DFT results

According to HSE06, a pair made of a Zn-on-Al substitution and a Zn-on-Al substitution in sapphire (alumina) (charge 0, spin 1, about Ci symmetry, nucleus: O with 3 Al at 1.83 to 1.94 Å and 1 Zn at 1.93 Å, 2.82 Å from the atom with the most spin, mean of 2 alike) (remark: HSE06, which gave the structure, may spread the hole too far) has a Fermi contact hyperfine coupling a_iso of ¹⁷O of -5.14 MHz, an axial component of the ¹⁷O hyperfine tensor, (A∥ − A_iso)/2 of -6.40 MHz, a ¹⁷O quadrupolar coupling constant CQ of 3.04 MHz, an EFG asymmetry parameter η of 0.74, an integrated spin magnetization in the atom's Voronoi volume of 0.071 electrons and an atomic s spin population ρs (PAW sphere) of 0.002 electrons.
According to DD-PBE0 on HSE06 geometries, a pair made of a Li-on-Mg substitution and a B-on-Mg substitution in magnesium oxide (MgO) (Fm-3m) (charge -1, spin 1/2, about Cs symmetry, nucleus: O with 1 B at 1.51 Å, 4 Mg at 2.07 to 2.33 Å and 1 Li at 2.13 Å, 1.51 Å from the atom with the most spin, mean of 2 alike) has a Fermi contact hyperfine coupling a_iso of ¹⁷O of -59.5 MHz, an axial component of the ¹⁷O hyperfine tensor, (A∥ − A_iso)/2 of -7.36 MHz, a ¹⁷O quadrupolar coupling constant CQ of -4.59 MHz and an integrated spin magnetization in the atom's Voronoi volume of 0.048 electrons.
According to HSE06, Rh on Hf's site in monoclinic HfO2 (P21/c) (charge -2, spin 1/2, about C1 symmetry, nucleus: O with 3 Hf at 2.10 to 2.21 Å and 1 Rh at 2.18 Å, 2.18 Å from the atom with the most spin) has a Fermi contact hyperfine coupling a_iso of ¹⁷O of -17.8 MHz, an axial component of the ¹⁷O hyperfine tensor, (A∥ − A_iso)/2 of -2.09 MHz, a ¹⁷O quadrupolar coupling constant CQ of -2.28 MHz, an EFG asymmetry parameter η of 0.14, an integrated spin magnetization in the atom's Voronoi volume of 0.012 electrons and an atomic s spin population ρs (PAW sphere) of 0.002 electrons.
According to r2SCAN on HSE06 geometries, Ga on Ti's site next to interstitial H in rutile TiO2 (P42/mnm) (charge -1, spin 1/2, about C1 symmetry, nucleus: O with 3 Ti at 1.86 to 2.04 Å, 2.04 Å from the atom with the most spin) (remark: in a test radical the isotropic part was over 25% off the all-electron value) has a Fermi contact hyperfine coupling a_iso of ¹⁷O of 3.64 MHz and an axial component of the ¹⁷O hyperfine tensor, (A∥ − A_iso)/2 of -1.97 MHz.
At the DD-PBE0 on HSE06 geometries level, a pair made of a Ti-on-Hf substitution and an Al-on-Hf substitution in HZO (HfZrO₄) (Pc) (polar orthorhombic phase, Hf and Zr in alternate (001) planes, charge 0, spin 1/2, about C1 symmetry, nucleus: O with 1 Al at 1.87 Å, 1 Zr at 2.25 Å and 1 Ti at 2.71 Å, with the most spin) (remark: a lower, rearranged state exists) shows a Fermi contact hyperfine coupling a_iso of ¹⁷O of -43.6 MHz, an axial component of the ¹⁷O hyperfine tensor, (A∥ − A_iso)/2 of -111 MHz, a ¹⁷O quadrupolar coupling constant CQ of -11.7 MHz and an integrated spin magnetization in the atom's Voronoi volume of 0.716 electrons.
At the DD-PBE0 on HSE06 geometries level, Li on Zn's site next to Mg on Zn's site in wurtzite ZnO (P63mc) (charge 0, spin 1/2, about Cs symmetry, nucleus: O with 4 Zn at 1.95 to 1.99 Å, 3.05 Å from the atom with the most spin, mean of 2 alike) shows a Fermi contact hyperfine coupling a_iso of ¹⁷O of -3.62 MHz, an axial component of the ¹⁷O hyperfine tensor, (A∥ − A_iso)/2 of -8.34 MHz, a ¹⁷O quadrupolar coupling constant CQ of -1.00 MHz and an integrated spin magnetization in the atom's Voronoi volume of 0.046 electrons.
According to PBEsol on HSE06 geometries, Hf on Zr's site next to interstitial O in monoclinic ZrO2 (P21/c) (charge +1, spin 1/2, about C1 symmetry, nucleus: O with 1 Hf at 2.05 Å, 2 Zr at 2.09 to 2.15 Å and 1 O at 2.32 Å, 2.32 Å from the atom with the most spin) (remark: this charge is never the stable one) has a Fermi contact hyperfine coupling a_iso of ¹⁷O of -15.6 MHz, an axial component of the ¹⁷O hyperfine tensor, (A∥ − A_iso)/2 of -17.3 MHz, a ¹⁷O quadrupolar coupling constant CQ of 1.10 MHz and an integrated spin magnetization in the atom's Voronoi volume of 0.108 electrons.
According to DD-PBE0 on HSE06 geometries, P on Si's site next to interstitial H in HfSiO4 (I41/amd) (charge -1, spin 1/2, about C1 symmetry, nucleus: O with 1 P at 1.70 Å and 2 Hf at 2.10 to 2.11 Å, 1.7 Å from the atom with the most spin) (remark: this charge is never the stable one) has a Fermi contact hyperfine coupling a_iso of ¹⁷O of -31.9 MHz, an axial component of the ¹⁷O hyperfine tensor, (A∥ − A_iso)/2 of -10.8 MHz, a ¹⁷O quadrupolar coupling constant CQ of -3.72 MHz and an integrated spin magnetization in the atom's Voronoi volume of 0.072 electrons.
At the DD-PBE0 on HSE06 geometries level, a pair made of an O-on-N substitution and a Fe-on-Ga substitution in wurtzite gallium nitride (P6₃mc) (charge +1, spin 5/2, about Cs symmetry, nucleus: O with 3 Ga at 2.02 to 2.04 Å and 1 Fe at 2.03 Å, part of the defect, 2.03 Å from the atom with the most spin) shows a Fermi contact hyperfine coupling a_iso of ¹⁷O of -10.1 MHz, an axial component of the ¹⁷O hyperfine tensor, (A∥ − A_iso)/2 of -2.11 MHz, a ¹⁷O quadrupolar coupling constant CQ of 1.18 MHz and an integrated spin magnetization in the atom's Voronoi volume of 0.110 electrons.
At the DD-PBE0 on HSE06 geometries level, a pair made of a Zr-on-Si substitution and a Sn-on-Si substitution in α-quartz silica (P3₂21) (charge +1, spin 1/2, about C1 symmetry, nucleus: O with 1 Sn at 2.01 Å and 1 Zr at 2.33 Å, with the most spin) shows a Fermi contact hyperfine coupling a_iso of ¹⁷O of -55.8 MHz, an axial component of the ¹⁷O hyperfine tensor, (A∥ − A_iso)/2 of -138 MHz, a ¹⁷O quadrupolar coupling constant CQ of -14.5 MHz and an integrated spin magnetization in the atom's Voronoi volume of 0.968 electrons.
At the r2SCAN on HSE06 geometries level, an Os-on-Sn substitution in cassiterite (tin dioxide) (charge +1, spin 3/2, about D2h symmetry, nucleus: O with 1 Os at 1.96 Å and 2 Sn at 2.11 to 2.13 Å, 1.96 Å from the atom with the most spin, mean of 4 alike) (remark: in a test radical the isotropic part was over 25% off the all-electron value) shows a Fermi contact hyperfine coupling a_iso of ¹⁷O of -6.43 MHz and an axial component of the ¹⁷O hyperfine tensor, (A∥ − A_iso)/2 of -4.53 MHz.
At the DD-PBE0 on HSE06 geometries level, a pair made of a Mg-on-Ti substitution and a F-on-O substitution in tetragonal strontium titanate (I4/mcm) (charge 0, spin 1/2, on the O site with 4 Sr and 2 Ti at a mean 2.49 Å, about C1 symmetry, nucleus: O with 2 Ti at 1.93 to 2.00 Å and 2 Sr at 2.65 to 2.74 Å, 2.68 Å from the atom with the most spin) (remark: this charge is never the stable one; some of the distortion may be the host's own) shows a Fermi contact hyperfine coupling a_iso of ¹⁷O of -7.69 MHz, an axial component of the ¹⁷O hyperfine tensor, (A∥ − A_iso)/2 of -11.2 MHz, a ¹⁷O quadrupolar coupling constant CQ of -1.55 MHz and an integrated spin magnetization in the atom's Voronoi volume of 0.066 electrons.
According to DD-PBE0 on HSE06 geometries, a pair made of a F-on-O substitution and an Al-on-Ge substitution in α-quartz germanium dioxide (P3₁21) (charge -1, spin 1/2, about C1 symmetry, nucleus: O with 1 Ge at 1.71 Å and 1 Al at 1.74 Å, 3.23 Å from the atom with the most spin) (remark: this charge is never the stable one) has a Fermi contact hyperfine coupling a_iso of ¹⁷O of -23.2 MHz, an axial component of the ¹⁷O hyperfine tensor, (A∥ − A_iso)/2 of -1.17 MHz, a ¹⁷O quadrupolar coupling constant CQ of -6.82 MHz and an integrated spin magnetization in the atom's Voronoi volume of 0.021 electrons.
At the HSE06 level, F on O's site next to interstitial H in ZrSiO4 (I41/amd) (charge +1, spin 1/2, about C1 symmetry, nucleus: O with 1 Si at 1.61 Å and 2 Zr at 2.20 to 2.23 Å, 2.2 Å from the atom with the most spin) (remark: this charge is never the stable one) shows a Fermi contact hyperfine coupling a_iso of ¹⁷O of 2.71 MHz, an axial component of the ¹⁷O hyperfine tensor, (A∥ − A_iso)/2 of -2.73 MHz, an integrated spin magnetization in the atom's Voronoi volume of 0.047 electrons and a p-orbital spin population in the atom's PAW sphere of 0.005 electrons.
At the r2SCAN on HSE06 geometries level, a pair made of an O-site vacancy and a S-on-O substitution in monoclinic gallium oxide (charge +1, spin 1/2, on the O site with 3 Ga at a mean 1.91 Å and the O site with 3 Ga at a mean 1.91 Å, about C1 symmetry, nucleus: O with 3 Ga at 1.84 to 1.95 Å, 1.86 Å from the atom with the most spin) (remark: this charge is never the stable one; in a test radical the isotropic part was over 25% off the all-electron value) shows a Fermi contact hyperfine coupling a_iso of ¹⁷O of -58.1 MHz and an axial component of the ¹⁷O hyperfine tensor, (A∥ − A_iso)/2 of -11.2 MHz.
According to HSE06, a pair made of a Sr-on-La substitution and a N-on-O substitution in hexagonal lanthanum oxide (charge +3, spin 1/2, on the O site with 4 La at a mean 2.39 Å, about C1 symmetry, nucleus: O with 6 La at 2.60 to 2.80 Å, 3.23 Å from the atom with the most spin) has a Fermi contact hyperfine coupling a_iso of ¹⁷O of -1.60 MHz, an axial component of the ¹⁷O hyperfine tensor, (A∥ − A_iso)/2 of -1.56 MHz, an integrated spin magnetization in the atom's Voronoi volume of 0.009 electrons and a p-orbital spin population in the atom's PAW sphere of 0.007 electrons.
At the r2SCAN on HSE06 geometries level, a pair made of N on the O site and a C-on-N substitution in sinoite (disilicon dinitride oxide) (charge -1, spin 1/2, about C1 symmetry, nucleus: O with 2 Si at 1.62 to 1.63 Å, 2.81 Å from the atom with the most spin) (remark: in a test radical the isotropic part was over 25% off the all-electron value) shows a Fermi contact hyperfine coupling a_iso of ¹⁷O of -7.68 MHz and an axial component of the ¹⁷O hyperfine tensor, (A∥ − A_iso)/2 of -3.67 MHz.